K4InBr5 (I4/m) was studied in PBEsol, where its second-order elastic constant C$_{13}$ equals 5.45 GPa, its second-order elastic constant C$_{33}$ equals 38.91 GPa, its second-order elastic constant C$_{44}$ equals 4.33 GPa, its ν (Hill average) equals 0.299, its longitudinal sound velocity v$_{l}$ (polycrystalline) equals 2.899 km/s and its polycrystalline transverse sound velocity equals 1.553 km/s.
CuCo$_{4}$ (P$\bar{6}$m2, hexagonal) was studied in PBEsol, where its second-order elastic constant C$_{13}$ equals 120.5 GPa, its second-order elastic constant C$_{33}$ equals 399.4 GPa, its second-order elastic constant C$_{44}$ equals 82.65 GPa, its maximum atom-resolved spin moment equals 1.595 μ_B and its ν (Hill average) equals 0.317.
ZnRu$_{2}$W (P4/mmm, tetragonal) was studied in PBEsol, where its second-order elastic constant C$_{13}$ equals 197.8 GPa, its second-order elastic constant C$_{33}$ equals 341.6 GPa, its second-order elastic constant C$_{44}$ equals 120.9 GPa, its ν (Hill average) equals 0.337, its longitudinal sound velocity v$_{l}$ (polycrystalline) equals 5.322 km/s and its polycrystalline transverse sound velocity equals 2.640 km/s.
Within PBEsol, Al$_{3}$CuNiCo (P4mm, tetragonal) is found to have a second-order elastic constant C$_{13}$ of 128.0 GPa, a second-order elastic constant C$_{33}$ of 222.1 GPa, a second-order elastic constant C$_{44}$ of 127.8 GPa, a maximum atom-resolved spin moment of 0.395 μ_B, a ν (Hill average) of 0.270 and a longitudinal sound velocity v$_{l}$ (polycrystalline) of 6.792 km/s.
AlFe$_{3}$Nb$_{2}$ (P6$_{3}$/mmc, hexagonal) was studied in r2SCAN, where its second-order elastic constant C$_{13}$ equals 90.71 GPa, its second-order elastic constant C$_{33}$ equals 330.4 GPa, its second-order elastic constant C$_{44}$ equals 76.97 GPa, its maximum atom-resolved spin moment equals 2.129 μ_B, its ν (Hill average) equals 0.256 and its longitudinal sound velocity v$_{l}$ (polycrystalline) equals 6.448 km/s.
VNi2Zn (P4/mmm) was studied in PBEsol, where its second-order elastic constant C$_{13}$ equals 161.8 GPa, its second-order elastic constant C$_{33}$ equals 270.4 GPa, its second-order elastic constant C$_{44}$ equals 130.1 GPa, its ν (Hill average) equals 0.308, its longitudinal sound velocity v$_{l}$ (polycrystalline) equals 6.075 km/s and its polycrystalline transverse sound velocity equals 3.197 km/s.
AlSiO$_{3}$ (P$\bar{3}$1m, trigonal) was studied in PBEsol, where its second-order elastic constant C$_{13}$ equals 73.43 GPa, its second-order elastic constant C$_{33}$ equals 239.7 GPa, its second-order elastic constant C$_{44}$ equals 58.95 GPa, its ν (Hill average) equals 0.261, its longitudinal sound velocity v$_{l}$ (polycrystalline) equals 9.328 km/s and its polycrystalline transverse sound velocity equals 5.303 km/s.
Al2GeTe (I-42d) was studied in PBEsol, where its second-order elastic constant C$_{13}$ equals 40.25 GPa, its second-order elastic constant C$_{33}$ equals 82.48 GPa, its second-order elastic constant C$_{44}$ equals 36.50 GPa, its ν (Hill average) equals 0.273, its longitudinal sound velocity v$_{l}$ (polycrystalline) equals 4.815 km/s and its polycrystalline transverse sound velocity equals 2.689 km/s.